Task: estimate the PET-OMat-S (machine-learned potential) result for a neutral In interstitial in In3Ga4AlN8 in R3m (48-atom cell, from the pure elements).
Answer: ΔE_f 4.69 eV

Task: estimate the MACE-MPA-0 (machine-learned potential) result for Sc3Zr3MnBiSb in P-6.
Answer: aggregate shear-wave velocity V_S 2.385 km/s and Debye temperature derived from elastic moduli 279.4 K

Task: estimate the r2SCAN meta-GGA result for a substitutional Sc impurity at the Ga site in hexagonal GaN (substituted fraction x = 1/18) (remark: doubtful).
Answer: k at 193 nm 1.309

Q: What does r²SCAN+rVV10 give for the (110) surface plane of manganese tin telluride MnSn4Te5 in I4, no. 79 (film thickness 20.7 Å) (remark: not the ground state)?
A: The magnetization M is 0.50 μ_B/atom.

Q: What does HISS give for a 2D sheet of SiSSe in P21/c, no. 14 (number of layers: 1)?
A: The calculated band gap is 4.42 eV.

Task: estimate the DFT (PBEsol) result for the (100) surface plane of vanadium oxide VO in P4/nmm, no. 129 (film thickness 7.0 Å).
Answer: N(E) within ~0.2 eV of E_F 0.722 states/eV per atom

Q: What does rVV10 give for Bi substituting for Re in Nb2WReSe8 in Pmm2 (1 in 4)?
A: The N(E) within ~0.4 eV of E_F is 0.462 states/eV per atom and the largest single-site spin moment (m_max) is 0.000 μ_B.

Q: What does HSEsol give for the (010) surface plane of LaYFe2CGe2 in Cm, no. 8 (film thickness 8.0 Å) (remark: doubtful)?
A: The workfunction is 3.76 eV.

Q: What does HSE03 give for a neutral missing In atom (next to 1 As and 3 Sb) in InAlAsSb in R3m, no. 160 (32-site supercell)?
A: The calculated gap between the highest occupied and lowest unoccupied levels is 0.000 eV.

Q: What does BEEF-vdW give for a substitutional Al impurity at the Zn site (site 3 of 4) in cadmium zinc oxide Cd3Zn4O7 in Cm, no. 8 (substituted fraction x = 1/12) (remark: doubtful: it includes the strain energy of another functional's geometry)?
A: The energy of substitution is -3.38 eV.

Task: estimate the r2SCAN meta-GGA result for a neutral missing Mo atom (site 1 of 4) in vanadium molybdenum nitride V3Mo5N8 in P2/m, no. 10 (32-site supercell).
Answer: N(E) within ~0.4 eV of E_F 0.405 states/eV per atom

Task: estimate the HISS result for the (101) surface plane of La4YSn3 intermetallic in I4/mcm, no. 140 (film thickness 8.3 Å) (remark: doubtful: it includes the strain energy of another functional's geometry).
Answer: surface energy 0.92 J/m2

Task: estimate the PET-MAD-S 1.6 (machine-learned potential) result for Hf4CN3 in P-3m1, no. 164.
Answer: volume 11.8 Å3/atom

Q: What does HSE06 hybrid DFT give for a substitutional Zr impurity at the Nb site in Nb2GaC MAX phase (substituted fraction x = 1/16)?
A: The energy of substitution is -0.38 eV.

Task: estimate the DFT-LDA result for the hafnium zirconium niobium nitride HfZrNb2N4 in C2/m, no. 12 (remark: doubtful: it includes the strain energy of another functional's geometry).
Answer: ΔH_f -1.81 eV/atom

Q: What does HSE06 hybrid DFT give for a substitutional Pb impurity at the Si site in K2NiF4-type Ca2SiO4 in I4/mmm, no. 139 (substituted fraction x = 1/5)?
A: The calculated max. energy gap near E_F is 4.984 eV and the calculated gap between the highest occupied and lowest unoccupied levels is 4.984 eV.

Task: estimate the HSE06 hybrid DFT result for Cs2RhF4Cl2 in I4/mmm, no. 139 (remark: doubtful).
Answer: calculated max. energy gap near E_F 2.015 eV

Q: What does HSE06 hybrid DFT give for a substitutional Br impurity at the Se site in Cu2HgSnSeTe3 in Cm, no. 8 (substituted fraction x = 1/4) (remark: doubtful: it includes the strain energy of another functional's geometry)?
A: The energy of substitution is 0.49 eV.

Task: estimate the r2SCAN meta-GGA result for a substitutional In impurity at the Zn site (next to 2 Pt and 1 Zn) in Y2PtZn3 intermetallic in Pmm2, no. 25 (substituted fraction x = 1/24).
Answer: a 3.599 Å, cell length b 4.408 Å, unit-cell parameter c 7.620 Å, mean distance between the dopant and its 3 nearest neighbours 2.673 Å and volume change per atom 0.831 %

Task: estimate the HISS result for the (100) surface plane of Ti5PtZn2 intermetallic in I4/mmm, no. 139 (film thickness 9.5 Å).
Answer: workfunction 4.10 eV

Q: What does DFT (PBEsol) give for PtNi3 intermetallic in R-3m, no. 166?
A: The N(E) within ~0.4 eV of E_F is 1.520 states/eV per atom, the spin polarisation in the vicinity of the Fermi level is -49.37 %, the shear modulus (VRH average) is 103.8 GPa, the Young's modulus (Voigt–Reuss–Hill average) is 271.9 GPa, the largest single-site spin moment (m_max) is 0.663 μ_B and the VRH Poisson's ratio is 0.310.

Q: What does r²SCAN+D3(BJ)-ATM give for a neutral native Al interstitial in Zr2AgAl intermetallic in P4/mmm, no. 123 (32-atom supercell, elemental reference states)?
A: The ΔE_f is 1.70 eV.

Q: What does HISS+SOC give for the (100) surface plane of MgY2Ga2 intermetallic in P4/mbm, no. 127 (film thickness 3.7 Å) (remark: doubtful: it includes the strain energy of another functional's geometry)?
A: The surface energy is 1.42 J/m2.

Q: What does HSE06 hybrid DFT give for a substitutional Al impurity at the Cu site in H2CuSe2O6 in P21/c, no. 14 (substituted fraction x = 1/4) (remark: not the ground state; doubtful)?
A: The calculated max. energy gap near E_F is 2.349 eV.